Computed values

ordered TlGe₀.₅Si₀.₅Te₂ (space group #121) / r²SCAN+rVV10 / density ρ 6.77 g/cm³ / cohesive energy 3.14 eV atom⁻¹ / electronic density of states at the Fermi level N(EF) 0.063 per eV per atom
barium monoxide (BaO) (space group #194) / DFT-PBE / density ρ 5.98 g/cm³ / energy relative to competing phases 14 meV atom⁻¹ / cohesive energy 5.01 eV atom⁻¹ [observed: BaO (Fm-3m): cohesive energy 5.12 eV per atom (atomization enthalpy at 298 K, from measured heats, thermochemical cycle); BaO (rock salt, Fm-3m): density 6.001 g/cm³ (296 K, X-ray density)]
BePt₂Zr₃ (space group #227) / DFT (r2SCAN) / density ρ 10.52 g/cm³ / energy relative to competing phases 114 meV atom⁻¹ / cohesive energy 6.14 eV atom⁻¹ / electronic density of states at the Fermi level N(EF) 0.87 per eV per atom
Nb5B2P (space group P4/mbm) / DFT (r2SCAN) / density ρ 7.48 g/cm³ / energy relative to competing phases 311 meV atom⁻¹ / cohesive energy 6.53 eV atom⁻¹ / electronic density of states at the Fermi level N(EF) 0.57 per eV per atom
BaIr2Se4 (space group P21/m) / DFT (r2SCAN) / density ρ 7.75 g/cm³ / energy relative to competing phases 53 meV atom⁻¹ / cohesive energy 4.67 eV atom⁻¹
NdAgSe₂ (space group #113) / r²SCAN+rVV10 / density ρ 6.50 g/cm³ / energy relative to competing phases 28 meV atom⁻¹
Nd₃(OH)₉·4H₂O (space group #6) / r²SCAN+rVV10 / density ρ 3.88 g/cm³ / energy relative to competing phases 20 meV atom⁻¹
Pd₂ThLu (space group #51) / DFT (r2SCAN) / density ρ 11.32 g/cm³ / cohesive energy 5.49 eV atom⁻¹ / electronic density of states at the Fermi level N(EF) 0.686 per eV per atom
Y₃NCl₆ (space group #2) / r²SCAN+rVV10 / density ρ 3.38 g/cm³ / energy relative to competing phases 26 meV atom⁻¹ / cohesive energy 5.14 eV atom⁻¹
K₂OsO₆H₄ (space group #87) / r²SCAN+rVV10 / density ρ 4.32 g/cm³ / cohesive energy 4.23 eV atom⁻¹
Ti₂Ni₇O₁₁ (space group #12) / r²SCAN+U / density ρ 5.73 g/cm³ / energy relative to competing phases 48 meV atom⁻¹
CuLi₂N (space group #62) / r²SCAN+rVV10 / density ρ 3.62 g/cm³ / energy relative to competing phases 17 meV atom⁻¹ / cohesive energy 3.40 eV atom⁻¹